* Zn2Al3 (P-3m1): MS-PBEl density of states N(E) averaged over approximately E_F ± 0.4 eV 0.354 states/eV per atom
* MgSc3Pd12 (P4/mmm), neutral Mg-on-Pd antisite (site 1 of 5), 32-atom cell: PBEsol density of states N(E) averaged over approximately E_F ± 0.4 eV 0.643 states/eV per atom
* Sc4Rh2AuCu (R-3m), Ni substitutional on Cu (Ni_Cu), site fraction 1/4: r2SCAN+rVV10 density of states N(E) averaged over approximately E_F ± 0.4 eV 0.570 states/eV per atom
* Hf2Zr3C2N3 (Cm), neutral Zr-on-Hf antisite (next to 6 N), 30-atom cell: HSE06 density of states N(E) averaged over approximately E_F ± 0.4 eV 0.192 states/eV per atom
* TiNi2Si3 (I4/mmm): HSE06 density of states N(E) averaged over approximately E_F ± 0.4 eV 0.328 states/eV per atom
* In3PAs2 (P-3m1): HSE06 density of states N(E) averaged over approximately E_F ± 0.4 eV 0.390 states/eV per atom
* La3Zn8In3 (C2/m): HISS density of states N(E) averaged over approximately E_F ± 0.4 eV 0.389 states/eV per atom
* La8Ge3Se5 (R-3m), neutral Ge-site vacancy (V_Ge), supercell of 32 atoms: r2SCAN density of states N(E) averaged over approximately E_F ± 0.4 eV 0.416 states/eV per atom
* NiAs-type AlP, Ge substitutional on P (Ge_P), site fraction 1/24: rMS-RPBEl density of states N(E) averaged over approximately E_F ± 0.4 eV 0.179 states/eV per atom
* Zr3PdZn2 (P4/mmm), neutral Pd vacancy, 24-atom cell: HSEsol density of states N(E) averaged over approximately E_F ± 0.4 eV 0.634 states/eV per atom
* RuSn2 (I4/mcm), Os substituting for Ru, 1 in 8: HSE06 density of states N(E) averaged over approximately E_F ± 0.4 eV 0.467 states/eV per atom
* Mo6GaSi (Pm-3), As substitutional on Si (As_Si), site fraction 1/4: HSE06 density of states N(E) averaged over approximately E_F ± 0.4 eV 0.381 states/eV per atom
* ZrCuGe2 (P4/nmm), Ni substitutional on Cu (Ni_Cu), site fraction 1/8: SG4 density of states N(E) averaged over approximately E_F ± 0.4 eV 0.427 states/eV per atom
* LaPt2Al3 (P6/mmm), neutral antisite Pt on the Al sublattice (Pt_Al), supercell of 36 atoms: PBEsol density of states N(E) averaged over approximately E_F ± 0.4 eV 0.533 states/eV per atom
* La4CoSb2 (Cmmm): vdW-DF-cx density of states N(E) averaged over approximately E_F ± 0.4 eV 0.681 states/eV per atom
* WAlO4 (Cmmm), Si substitutional on O (Si_O) (next to 1 Al and 2 W), doped with 25% silicon: HSE06 density of states N(E) averaged over approximately E_F ± 0.4 eV 0.164 states/eV per atom